formula  symmetry  case  functional  remark  result
NbAgCu4  F-43m  -  HSEsol  -  calculated band gap Eg 0.0 eV
LiBTiO4  I-4  -  GGA-PBEsol  -  static relative permittivity 8
TlTeH  P-1  +1.6% biaxial strain in the (100) plane  rVV10  doubtful; without LO-TO splitting  highest-frequency Γ mode without LO–TO splitting 4201 cm⁻¹
MgV2S6  C2/m  -  GGA-PBEsol  without LO-TO splitting  highest-frequency Γ mode without LO–TO splitting 536 cm⁻¹
Ga2PN  P4/mmm  biaxially strained by +1.2% in the (001) plane  r²SCAN  -  εzz (z normal to the (001) plane) -0.685 %
BaAg2S2  P-3m1  -  DFT-LDA  without LO-TO splitting  highest-frequency Γ mode without LO–TO splitting 268 cm⁻¹
In2AlN3  P-3m1  P = 3 GPa  r²SCAN  -  average volume per atom 11 Å³/atom
Zn4S3Se  P-4m2  P = 4 GPa  Stillinger-Weber (force field)  without LO-TO splitting  highest-frequency Γ mode without LO–TO splitting 481 cm⁻¹
Zr2TiGa  P4/mmm  -  r²SCAN  -  N(E) within ~0.2 eV of EF 0.839 states/eV per atom; average band velocity magnitude at EF 2.882 10⁵ m/s; Drude plasma energy ħω_p averaged over directions 3.891 eV; Drude plasma frequency for light polarized in the basal plane 3.938 eV; Drude plasma frequency for light polarized along c 3.796 eV; orientation-averaged ρλ product 12.35 10⁻¹⁶ Ω m²
CuZnHgBS4  I-4  -  BEEF-vdW  -  mh* (harmonic average over directions) 0.680 m₀; highest Γ-point phonon frequency of the simulation cell 602.7 cm⁻¹
CaGeTe2  R-3m  -  GGA-PBEsol  -  conduction-band effective mass 0.19 m₀
SrCdH2O2F2  Pm  -  SevenNet-0 (machine-learned potential)  -  G_Hill 20.32 GPa; VRH Young's modulus 54.73 GPa; ν (Hill average) 0.346; longitudinal sound speed in the polycrystalline material 4.545 km/s; transverse wave speed cT in a polycrystalline solid 2.204 km/s; elastic Debye temperature θD 309.7 K
MgCdZn2S4  I-42m  -  r²SCAN+rVV10  doubtful: it includes the strain energy of another functional's geometry  ΔEf -1.1 eV per atom
A15 Ti3Pt  -  biaxially strained by +2% in the (111) plane  HSE  -  lowest zone-center optical phonon frequency (negative if imaginary) 113.0 cm⁻¹
vanadium disulfide  R-3m  biaxially strained by +0.8% in the (0001) plane  PBEsol+DMFT  -  calculated band gap Eg 0.0 eV
Ba2Al3GaSe8  Pm  -  r²SCAN  -  ⟨ε∞⟩ 4.845; isotropically averaged refractive index n(λ → ∞) 2.201
LaAgSi  I-4m2  -  GGA-PBEsol  -  ΔEf -0.5 eV per atom
CoCuSn4  P4/mmm  -  DFT-LDA  -  ΔEf -0.1 eV per atom
BaLa2O4  Cmcm  -  HSEsol  -  calculated band gap Eg 3.9 eV
AlGa4N3O3  Pmm2  -  MS0  -  calculated band gap Eg 2.3 eV
Li2BF5  I4_1/amd  -  vdW-DF-cx  -  average volume per atom 10 Å³/atom
In7P6Sb  R3m  applied [1-100]–[11-20] shear of +1.5%  PBE0+SOC  -  calculated minimum direct band gap 0.383 eV; E(ε) − E(0) 0.767 meV/atom; tangential stress 0.600 GPa
Ru3RhAu4  C222  -  WC  -  N(E) within ~0.4 eV of EF 1.223 states/eV per atom; enthalpy of mixing ΔH_mix from the I41/amd end members RhAu and RuAu 8.109 meV/atom
CsZnAs  P63/mmc  -  GGA-PBEsol  -  bulk modulus K 34 GPa